First-principles data

zinc monoxide, -1% (10-10) biaxial strain by DD-PBE0 => theoretical E_g 2.95 eV; vs experimental value: unstrained ZnO (P63mc): band gap = 3.2 eV (bulk)
tetragonal Li8Cr [I4/mmm, #139] by HSEsol => density of electronic states g(E) within roughly 0.2 eV on either side of the Fermi level 0.303 states/eV per atom, spin polarisation of the electronic states near the Fermi level -11.29 %, maximum site-projected spin moment 4.523 μB
rhombohedral Pd2LaMg [R-3m, #166] by r²SCAN => theoretical density 7.169 g/cm³, mean nearest-neighbor separation 2.802 Å, lattice parameter a 4.538 Å, lattice parameter c 14.65 Å, average distance from the Pd site to its 10 nearest neighbors 2.951 Å
orthorhombic GaAlIn2NSb3 [Pmm2, #25] by LDA => average volume per atom 25.4 Å^3/atom
Mg2Zn3O5 [Imm2] by GGA-PBEsol => elastic-constant Debye temperature T_D 444.9 K
tetragonal ZnCd2S2Te [I-4m2, #119] by SevenNet-l3i5 (machine-learned potential) => ΔH_f -0.58 eV/atom
Na2AcYS4 [P2/m], at 1.5 GPa by GGA-PBEsol => average volume per atom 23.6 Å^3/atom
trigonal PtPdSb2 [P-3m1, #164] by LDA (remark: doubtful) => mean carrier speed at the Fermi energy 7.132 10⁵ m/s
trigonal ordered Ga0.75Al0.25As0.5Sb0.5 [P3m1, #156] by AK13 (remark: doubtful: the gap is so narrow that the bands may be inverted) => electron effective mass 0.07 m0
orthorhombic chromium tetraboride [Pnnm, #58] by revTPSS => density of electronic states g(E) within roughly 0.4 eV on either side of the Fermi level 0.117 states/eV per atom
monoclinic ordered In0.5Ga0.5S0.25Se0.75 [Pm, #6], -2% (001) biaxial strain by HLE17 => theoretical minimum direct band gap 1.593 eV
orthorhombic ordered Cd0.2Hg0.6Zn0.2Te [Imm2, #44], external pressure of 2 GPa by PET-MAD-S 1.6 (machine-learned potential) => average volume per atom 32.5 Å^3/atom
trigonal Ba3S2Te [P-3m1, #164], at the lattice parameters of Pb3S2Te by r²SCAN (remark: without LO-TO splitting) => maximum zone-center phonon frequency (no LO-TO splitting) 273 cm-1
trigonal Ni2YMgP2 [P-3m1, #164] by r²SCAN => ΔH_f -0.99 eV/atom
tetragonal ordered In0.4Al0.6P0.2As0.8 [I-4m2, #119], strained +2.4% in shear between [001] and [100] by Hartree-Fock => theoretical minimum direct band gap 7.341 eV
orthorhombic TiVB2 [Amm2, #38], external pressure of 10 GPa by HSE06 => theoretical E_g 0.00 eV